DFT results

compound  system  functional  result
gas-phase ligand exchange MoO2(acac)2 + AlCl3 → MoO2(acac)Cl + Al(acac)Cl2  acac: acetylacetonate  ωB97X-D3(BJ)  r_Mo–Cl (new bond in product 1) 2.30 Å; Mayer bond order of the new Mo-Cl bond in the first product 0.99; net atomic charge of Mo in the first product by Hirshfeld partitioning 0.92 e; new Al–O bond length in the second product 1.80 Å; MBO of the newly formed Al–O bond in product 2 1.56; q$_{Hirshfeld}$(Al) in product 2 0.47 e
transition state of the gas-phase protolysis MoCp2Cl2 + N2H4 → Mo(NH2NH)Cp2Cl + HCl  step 1 of 2 on the singlet surface  ωB97X-D3(BJ)  Mo–Cl distance (bond broken in the reaction) 3.04 Å; bond order (Mayer) of the Mo–Cl bond broken on going from reactants to products 0.46; H–N distance (bond broken in the reaction) 1.01 Å; bond order (Mayer) of the H–N bond broken on going from reactants to products 0.96; r_Mo–N (bond formed during the reaction) 2.95 Å; MBO of the Mo–N bond that forms in the reaction 0.20
gas-phase abstraction pathway from MoOCl$_4$ + GeH$_3$ to MoOCl$_3$ + GeH$_3$Cl  -  ωB97X-D3(BJ)  reacting Mo-Cl bond length in reactant 1 2.27 Å; Mo-Cl Mayer BO (reacting bond, reactant 1) 1.09; Mo partial charge in the first reactant (Hirshfeld scheme) 0.82 e
gas-phase ligand-exchange TS for MoCl$_4$ + GeH$_4$ → MoHCl$_3$ + GeH$_3$Cl  on the triplet potential energy surface  ωB97X-D3(BJ)  length of the Mo-Cl bond being cleaved 2.45 Å; Mayer bond order of the breaking Mo–Cl bond 0.72; length of the Ge-H bond being cleaved 1.84 Å; Mayer bond order of the breaking Ge–H bond 0.29; length of the forming Mo–H bond 1.71 Å; Mayer bond order of the forming Mo-H bond 0.65